Sc4PSe3 (I4/mmm) by r²SCAN -> real part of the dielectric function at 633 nm -0.34, imaginary relative permittivity (2nk) at 633 nm 2.7
Sc2N (R-3m) by r²SCAN -> real part of the dielectric function at 633 nm 0.87, imaginary relative permittivity (2nk) at 633 nm 7.6
NiRu₂Pt₂ (I4/mmm) by r²SCAN -> real part of the dielectric function at 633 nm -25, imaginary relative permittivity (2nk) at 633 nm 40
Zr₅TaC₆ (C2/m) by r²SCAN -> real part of the dielectric function at 633 nm 6.9, imaginary relative permittivity (2nk) at 633 nm 14
TiP-type HfAs by r²SCAN -> real part of the dielectric function at 633 nm -2.6, imaginary relative permittivity (2nk) at 633 nm 18
Cu₃AuAl₂ (C2/m) by r²SCAN -> real part of the dielectric function at 633 nm -12, imaginary relative permittivity (2nk) at 633 nm 19
FeRhIr₂ (I4/mmm) by r²SCAN -> real part of the dielectric function at 633 nm -12, imaginary relative permittivity (2nk) at 633 nm 43
MgAg₄Au (C2/m) by r²SCAN -> real part of the dielectric function at 633 nm -17, imaginary relative permittivity (2nk) at 633 nm 3.6
Co₆AlGe (P4/mmm) by r²SCAN -> real part of the dielectric function at 633 nm -9.3, imaginary relative permittivity (2nk) at 633 nm 23
AuSi₂As₄ (I4̄2m) by r²SCAN -> real part of the dielectric function at 633 nm 9.3, imaginary relative permittivity (2nk) at 633 nm 13
CaYSi₄ (I4̄m2) by r²SCAN -> real part of the dielectric function at 633 nm -3.0, imaginary relative permittivity (2nk) at 633 nm 20
Ti₂TaGe₂ (P4/mbm) by r²SCAN -> real part of the dielectric function at 633 nm 3.9, imaginary relative permittivity (2nk) at 633 nm 18
CeFeSi-type GdTiGe by r²SCAN -> real part of the dielectric function at 633 nm 7.8, imaginary relative permittivity (2nk) at 633 nm 16
Ti₂Ge₃ (Cmce) by r²SCAN -> real part of the dielectric function at 633 nm 1.2, imaginary relative permittivity (2nk) at 633 nm 24
LiSi (lithium monosilicide) (I4₁/a) by r²SCAN -> real part of the dielectric function at 633 nm 20, imaginary relative permittivity (2nk) at 633 nm 23
Y₂ZrIr₄Ge₃ (P4̄m2) by r²SCAN -> real part of the dielectric function at 633 nm 8.4, imaginary relative permittivity (2nk) at 633 nm 14
CaY₃Ir₈ (R3m) by r²SCAN -> real part of the dielectric function at 633 nm -14, imaginary relative permittivity (2nk) at 633 nm 36
LiSnS2 (R-3m) by r²SCAN -> real part of the dielectric function at 633 nm 7.5, imaginary relative permittivity (2nk) at 633 nm 0.22
Ca₂RhPdSn₄ (Amm2) by r²SCAN -> real part of the dielectric function at 633 nm 1.0, imaginary relative permittivity (2nk) at 633 nm 16
CaInAl (Pnma) by r²SCAN -> real part of the dielectric function at 633 nm 6.0, imaginary relative permittivity (2nk) at 633 nm 29
Pd₂Cu₂As (C2/c) by r²SCAN -> real part of the dielectric function at 633 nm -4.0, imaginary relative permittivity (2nk) at 633 nm 19
ordered Zr₀.₅Ti₀.₅Fe (P4/mmm) by r²SCAN -> real part of the dielectric function at 633 nm 3.1, imaginary relative permittivity (2nk) at 633 nm 19
MnCuZn₂ (Fm3̄m) by r²SCAN -> real part of the dielectric function at 633 nm -9.5, imaginary relative permittivity (2nk) at 633 nm 7.4
MgZrPt₂Bi₂ (I4̄2d) by r²SCAN -> real part of the dielectric function at 633 nm 18, imaginary relative permittivity (2nk) at 633 nm 19
La2Pt3InAl4 (P-4m2) by r²SCAN -> real part of the dielectric function at 633 nm -3.4, imaginary relative permittivity (2nk) at 633 nm 14
ordered InTe₀.₅Se₀.₅ (I4₁/amd) by r2SCAN+rVV10 -> real part of the dielectric function at 633 nm 4.9, imaginary relative permittivity (2nk) at 633 nm 2.2
ZrPd₅ (C2/m) by r²SCAN -> real part of the dielectric function at 633 nm 5.2, imaginary relative permittivity (2nk) at 633 nm 27
YScMg₆ (P4/mmm) by r²SCAN -> real part of the dielectric function at 633 nm -6.5, imaginary relative permittivity (2nk) at 633 nm 20
SrPt2Ga5 (Immm) by r²SCAN -> real part of the dielectric function at 633 nm -11, imaginary relative permittivity (2nk) at 633 nm 25
BaRhPdSb₂ (P4/nmm) by r²SCAN -> real part of the dielectric function at 633 nm -3.7, imaginary relative permittivity (2nk) at 633 nm 5.7
La₁₀Al₅Br₄ (I4/mcm) by r2SCAN+rVV10 -> real part of the dielectric function at 633 nm -0.27, imaginary relative permittivity (2nk) at 633 nm 17
Ti₆O₂N (Pnnm) by r²SCAN -> real part of the dielectric function at 633 nm 4.8, imaginary relative permittivity (2nk) at 633 nm 21